Simulation summary

r2SCAN+SOC gives the (110) surface of Pt2Cu3 [P42/m] (8.2 Å film) a surface energy σ of 2.05 J/m^2.
DFT-LDA gives a neutral Cu antisite on the Si site (Cu_Si) (next to 6 Cu and 3 Mg) in CuMgSi [P31m, No. 157] (27-atom supercell) an electronic DOS in a window of about ±0.4 eV centered on the Fermi energy of 0.349 states/eV per atom.
PET-MAD-S 1.6 (machine-learned potential) gives Pd at the Au position (Pd_Au) in AuCoIr2La6 [R3, No. 146] (on 1 of 4 sublattice sites) a ΔE_sub of 0.05 eV.
HSE06+D3(BJ) predicts that HfS6SnTi [R3, No. 146] has a computed largest spacing between adjacent energy levels near the Fermi level of 0.991 eV and a computed gap between the highest occupied and lowest unoccupied levels of 0.991 eV.
PBEsol+DMFT predicts that Sc3NiIn2 [P4/mmm] has a maximum long-time d-shell magnetic moment in the paramagnetic phase of 0.049 μ_B, an instantaneous d-shell moment (maximum over sites) of 1.026 μ_B and a mass enhancement factor of 1.044.
HSE predicts that a (11-20) slab of Co6FePd [P3m1, No. 156] (d_slab = 3.8 Å) has a computed VBM–CBM gap of 0.00 eV.
GGA-PBEsol gives a thin (100)-oriented layer of Au3CuIn (about 8 Å thick, orientation given in the ordered crystal's axes, with tin in place of the outermost indium) an E_vac − EF of 4.70 eV.
r2SCAN+SOC predicts that the (100) surface of YRh2GaSi [P4/nmm] (6.1 Å film) (remark: doubtful: it includes the strain energy of another functional's geometry) has a surface energy σ of 1.61 J/m^2.
GGA-PBEsol gives Cr at the Hf position (Cr_Hf) in AlB2-type hafnium diboride (with 25% chromium) an electronic DOS in a window of about ±0.4 eV centered on the Fermi energy of 0.327 states/eV per atom.
PET-OMAD-S (machine-learned potential) predicts that a (11-20) slab of AgBPdPt [R3m, No. 160] (d_slab = 6.1 Å) has a surface energy σ of 1.51 J/m^2.
r2SCAN+SOC predicts that a (100) slab of CaIr2Ti2 [I4/mmm, No. 139] (d_slab = 8.4 Å) (remark: doubtful: it includes the strain energy of another functional's geometry) has a surface energy σ of 1.74 J/m^2.
r2SCAN+D3(BJ) predicts that Hg2MgSe3 [Imm2, No. 44] has a formation energy per atom of -0.63 eV per atom.
BEEF-vdW predicts that a neutral Zn antisite on the Ga site (Zn_Ga) in GaO4Zn3 [I-42m, No. 121] (32-atom supercell) has an electronic DOS in a window of about ±0.4 eV centered on the Fermi energy of 0.089 states/eV per atom.
MEAM (force field) gives a (10-10) slab of Cu5Ni [P-3m1, No. 164] (d_slab = 6.5 Å) a surface energy σ of 1.42 J/m^2.
PET-OMat-S (machine-learned potential) gives Sc8Te [P-62m] a formation energy per atom of -0.27 eV per atom.
DFT-LDA predicts that AuMgP [P3m1, No. 156] has an electronic DOS in a window of about ±0.4 eV centered on the Fermi energy of 0.200 states/eV per atom.